DFT results

Compound & Symmetry & System & Functional & Result \\
\hline
Ba$_4$LaSn$_3$O$_{12}$ (barium lanthanum tin oxide) & Im$\bar{3}$m & - & HSE06 hybrid DFT & density of states within about 0.4 eV of the Fermi level 0.591 states/eV per atom \\
MoMn$_2$B$_4$ (molybdenum manganese boride) & Immm & - & BEEF-vdW & density of states within about 0.4 eV of the Fermi level 0.396 states/eV per atom; spin polarisation near the Fermi level -25.45 %; largest spin moment on one atom 1.899 μB \\
ScTiNi intermetallic & P$\bar{6}$2m & - & BEEF-vdW & density of states within about 0.4 eV of the Fermi level 0.981 states/eV per atom \\
TiMo$_2$VS$_8$ (titanium molybdenum vanadium sulfide) & P3m1 & P$_{\mathrm{S}}$ defect (site 2 of 8), 1 in 24 & HSE06+D3(BJ) & density of states within about 0.4 eV of the Fermi level 0.120 states/eV per atom; spin polarisation near the Fermi level 59.00 %; net spin moment of the cell 4.008 μB; largest spin moment on one atom 1.147 μB \\
CaIrO$_3$ (calcium iridium oxide) & Pnma & - & DFT-LDA & density of states within about 0.4 eV of the Fermi level 0.593 states/eV per atom \\
Ca$_8$PtIn$_2$ intermetallic & P$\bar{1}$ & Ag$_{\mathrm{In}}$ defect, 1 in 6 & DFT (PBEsol) & density of states within about 0.4 eV of the Fermi level 0.778 states/eV per atom \\
MnGaAl intermetallic & Amm2 & Mo$_{\mathrm{Mn}}$ defect, 1 in 12 & HSE06 hybrid DFT & density of states within about 0.4 eV of the Fermi level 0.327 states/eV per atom; spin polarisation near the Fermi level -10.90 %; net spin moment of the cell 34.66 μB; largest spin moment on one atom 3.765 μB \\
ordered Zr$_{0.5}$Ti$_{0.5}$N & P4mm & S$_{\mathrm{N}}$ defect (site 3 of 6), 1 in 24 & r²SCAN+SOC & density of states within about 0.4 eV of the Fermi level 0.407 states/eV per atom \\
NaOsO3 & Pnma & (100) surface, 5.4 Å film & r²SCAN+rVV10 & density of states within about 0.4 eV of the Fermi level 0.592 states/eV per atom \\
Ti$_6$Pt$_7$Al$_{16}$ intermetallic & Fm$\bar{3}$m & Ag$_{\mathrm{Pt}}$ defect (site 1 of 2), 1 in 7 & MS-PBEl & density of states within about 0.4 eV of the Fermi level 0.335 states/eV per atom \\
Pt$_6$AuSn intermetallic & P4/mmm & Cu$_{\mathrm{Au}}$ defect, 1 in 4 & r2SCAN meta-GGA & density of states within about 0.4 eV of the Fermi level 0.839 states/eV per atom \\
VCoNi$_3$Si$_7$ (vanadium cobalt nickel silicide) & Amm2 & As$_{\mathrm{Si}}$ defect (site 3 of 5), 1 in 14 & DFT-LDA & density of states within about 0.4 eV of the Fermi level 0.458 states/eV per atom \\